Within r2SCAN, a Ni<sub>Si</sub> center in Ir<sub>2</sub>Si (Pnma) (1 in 8) is found to have an a-axis length of 5.245 Å, a cell length b of 4.000 Å, a c of 7.655 Å, a mean dopant-site bond length (CN = 7) of 2.515 Å and a volume change per atom of -0.470 %.
A Cd<sub>Nb</sub> center (3-fold site) in hexagonal perovskite Ba<sub>5</sub>Nb<sub>4</sub>O<sub>15</sub> (1 in 4) was studied in r2SCAN, where its energy of substitution equals 11.5 eV.
Within MACE-MPA-0 (machine-learned potential), Ca<sub>2</sub>Al<sub>3</sub>GaB<sub>4</sub>O<sub>14</sub> (R3) is found to have an average volume per atom of 14 A^3/atom.
ordered GaP<sub>0.6</sub>As<sub>0.4</sub> (Imm2) was studied in PBEsol, where its aggregate compressional wave velocity V<sub>P</sub> equals 5.553 km/s, its v<sub>t</sub> (polycrystal) equals 3.243 km/s and its elastic Debye temperature θ<sub>D</sub> equals 387.6 K.
A V<sub>S</sub><sup>0</sup> center (site 4 of 7) in Ti<sub>2</sub>Mo<sub>2</sub>S<sub>7</sub>Te (P3m1) (36-atom cell, from the pure elements) was studied in rVV10, where its formation energy E<sub>f</sub> equals 3.2 eV.
Within r2SCAN+rVV10, a Li<sub>Cu</sub> center in PdCu<sub>4</sub>Sb (F-43m) (1 in 16) is found to have a density of states within about 0.4 eV of the Fermi energy of 0.399 states/eV per atom.
Within PBEsol, a neutral Bi vacancy (next to 2 S and 4 Te) in a sheet of Bi2Sb2STe5 (20-atom cell, from the pure elements) (remark: doubtful: the cell, or its vacuum, may be too small for this result) is found to have a formation energy E<sub>f</sub> of 1.8 eV.
Within r2SCAN+rVV10, a neutral As-on-Ni antisite in SrNi2As2O8 (R-3) (52-atom cell) is found to have a theoretical max. energy gap near E<sub>F</sub> of 2.453 eV and a theoretical energy separation between the highest filled and lowest empty states of 0.000 eV.
A B<sub>i</sub><sup>0</sup> center in Pd<sub>5</sub>In (R32) (24-atom cell) was studied in r2SCAN+SOC, where its density of states within about 0.4 eV of the Fermi energy equals 0.565 states/eV per atom.
A 2D sheet of CuC<sub>2</sub>NH<sub>2</sub>Br (P-1) (1 layer) was studied in HSE06+D3, where its theoretical VBM–CBM gap equals 1.9 eV.
A Ga<sub>Mg</sub> center (site 1 of 4) in Mg<sub>9</sub>In<sub>2</sub>Al (P4/mmm) (1 in 36) was studied in PBEsol, where its density of states within about 0.4 eV of the Fermi energy equals 0.401 states/eV per atom.
LaYMg<sub>2</sub>Cd<sub>4</sub> (P4/mmm) was studied in HSE06, where its formation energy from the elements equals -0.4 eV/atom.
A V<sub>Mg</sub><sup>0</sup> center (13-fold site) in Mg<sub>4</sub>Au<sub>2</sub>Zn (R-3m) (28-atom cell) was studied in r2SCAN, where its density of states within about 0.4 eV of the Fermi energy equals 0.324 states/eV per atom.
Within r2SCAN+rVV10, the (010) surface plane of SrCF (C2/m) (4.1 Å film) is found to have a specific surface energy of 0.7 J/m2.
A neutral La vacancy in LaPd5Al2 (I4/mmm) (32-atom cell, from the pure elements) was studied in r2SCAN+D3(BJ)-ATM+SOC (remark: doubtful: it includes the strain energy of another functional's geometry), where its formation energy E<sub>f</sub> equals 4.4 eV.
Sn<sub>5</sub>Si<sub>6</sub>Ge (P1) was studied in r2SCAN (remark: doubtful: it includes the strain energy of another functional's geometry), where its excess enthalpy over a mechanical mixture of P21 SiGe and P21 SnSi equals -21.49 meV per atom.